Computed values

compound; symmetry; method; magnetic moment per atom [μ_B/atom]
LiBS2O8; C2; PBE; 0.0
LaVO4 (lanthanum orthovanadate); P6422; r2SCAN; 0.0